formula  symmetry  functional  net moment [μB per atom]
monoclinic ordered ZrI1.5Br0.5  Cm, #8  r2SCAN+rVV10  0.00